Computed values

Task: estimate the PET-MAD-S 1.6 (machine-learned potential) result for Hf6W3PdAu2 [Cmmm].
Answer: shear modulus (VRH average) 56.13 GPa, Young's modulus (Voigt–Reuss–Hill average) 148.9 GPa, maximum zone-centre vibrational frequency of the computational cell 170.8 cm⁻¹, ΔH_mix relative to Hf2WPd (P4/mmm) and Hf2WAu (P4/mmm) 1.303 meV per atom, ν_VRH 0.326 and v_L (polycrystal) 3.708 km/s

Q: What does rev-vdW-DF2 give for orthorhombic barium triselenide (BaSe3) [Cmcm, no. 63]?
A: The shear modulus (VRH average) is 8.13 GPa, the Young's modulus (Voigt–Reuss–Hill average) is 21.62 GPa, the total-energy difference E − E_P-421m is 90.11 meV per atom, the ν_VRH is 0.330, the v_L (polycrystal) is 2.646 km/s and the polycrystalline transverse sound velocity is 1.333 km/s.

Task: estimate the PET-MAD-S 1.6+D3(BJ) (machine-learned potential) result for monoclinic HfRuI2Br4 [C2/m, no. 12].
Answer: shear modulus (VRH average) 7.40 GPa, Young's modulus (Voigt–Reuss–Hill average) 19.06 GPa, maximum zone-centre vibrational frequency of the computational cell 231.6 cm⁻¹ and ν_VRH 0.287

Task: estimate the PET-MAD-S 1.6 (machine-learned potential) result for triclinic Pd6CuAg2Zn3 [P-1, no. 2].
Answer: shear modulus (VRH average) 39.85 GPa, Young's modulus (Voigt–Reuss–Hill average) 108.6 GPa, maximum zone-centre vibrational frequency of the computational cell 229.9 cm⁻¹, ΔH_mix relative to Pd2CuZn (C2/m) and Pd2AgZn (C2/m) 6.959 meV per atom, ν_VRH 0.362 and v_L (polycrystal) 4.188 km/s

Task: estimate the MACE-MPA-0 (machine-learned potential) result for monoclinic calcium gallate (CaGa2O4) [P2_1/m, no. 11].
Answer: shear modulus (VRH average) 59.63 GPa, Young's modulus (Voigt–Reuss–Hill average) 155.5 GPa, ν_VRH 0.303, v_L (polycrystal) 6.561 km/s, polycrystalline transverse sound velocity 3.485 km/s and Θ_D (elastic) 509.8 K

Q: What does PBEsol give for orthorhombic Li2GeSSe2 [Cmc2_1, no. 36]?
A: The shear modulus (VRH average) is 11.57 GPa, the Young's modulus (Voigt–Reuss–Hill average) is 30.98 GPa, the ν_VRH is 0.339, the v_L (polycrystal) is 3.717 km/s and the polycrystalline transverse sound velocity is 1.834 km/s.

Task: estimate the PET-MAD-S 1.6 (machine-learned potential) result for TiVNb6 [P4/mmm].
Answer: shear modulus (VRH average) 21.54 GPa, Young's modulus (Voigt–Reuss–Hill average) 61.09 GPa, C11 150.8 GPa, C12 119.5 GPa, C13 103.4 GPa and C33 165.0 GPa

Q: What does r2SCAN give for orthorhombic ordered In0.5Al0.5N [Pmm2, no. 25]?
A: The shear modulus (VRH average) is 82.94 GPa, the Young's modulus (Voigt–Reuss–Hill average) is 214.5 GPa, the ν_VRH is 0.293, the Vickers hardness H_V from an empirical formula is 12.52 GPa and the v_L (polycrystal) is 7.176 km/s.